{"compound": "tetragonal CrPt2Al", "space_group": "P4/mmm, No. 123", "system": "on the lattice of CrPt2Ga", "method": "LDA", "computed bandgap energy [eV]": 0.0}
{"compound": "orthorhombic CoNi4Fe3", "space_group": "Cmm2, No. 35", "method": "PBEsol+DMFT", "computed bandgap energy [eV]": 0.0}
{"compound": "tetragonal FePb4", "space_group": "P4/mcc, No. 124", "method": "HSE03", "computed bandgap energy [eV]": 0.0}
{"compound": "rhombohedral PtNi2Ge4", "space_group": "R-3m, No. 166", "system": "-2.4% biaxial strain in the (0001) plane", "method": "PBEsol", "computed bandgap energy [eV]": 0.0}
{"compound": "trigonal Ga2B4N5P", "space_group": "P3m1, No. 156", "system": "on the lattice of Al2B4N5P", "method": "SCAN", "computed bandgap energy [eV]": 0.0}
{"compound": "orthorhombic FeCuNi3", "space_group": "Imm2, No. 44", "method": "HSE06", "computed bandgap energy [eV]": 0.0}
{"compound": "Mg3ZnCd2S4Se2", "space_group": "P1", "method": "HSE06", "computed bandgap energy [eV]": 3.2}
{"compound": "orthorhombic TaVNi4", "space_group": "Pmmn, No. 59", "method": "mTASK", "computed bandgap energy [eV]": 0.0}
{"compound": "rhombohedral Cd5Hg3Se6Te2", "space_group": "R3m, No. 160", "system": "+0.75% uniaxial strain along [1-100]", "method": "PBEsol", "computed bandgap energy [eV]": 0.0}
{"compound": "trigonal WMo5N3", "space_group": "P3m1, No. 156", "system": "+3% biaxial strain in the (0001) plane", "method": "r2SCAN+SOC", "computed bandgap energy [eV]": 0.0}
{"compound": "monoclinic Ti3Nb2Cr2", "space_group": "C2/m, No. 12", "method": "HSE06", "computed bandgap energy [eV]": 0.0}
{"compound": "cubic Sc2Ni6B", "space_group": "Fm-3m, No. 225", "system": "+1.6% uniaxial strain along [110]", "method": "HSE06", "computed bandgap energy [eV]": 0.0}
{"compound": "Sr2RuS4", "space_group": "I4/mmm", "method": "r2SCAN", "computed bandgap energy [eV]": 0.0}
{"compound": "monoclinic Mg2ZnCdO4", "space_group": "C2/m, No. 12", "method": "HSE06", "computed bandgap energy [eV]": 3.5}
{"compound": "trigonal Sn3ZrS3Se5", "space_group": "P3m1, No. 156", "method": "r2SCAN+rVV10", "computed bandgap energy [eV]": 0.9}
{"compound": "W5Mn3", "space_group": "I4/mmm", "system": "on the lattice of Fe5Mn3", "method": "PBEsol+DMFT", "computed bandgap energy [eV]": 0.0}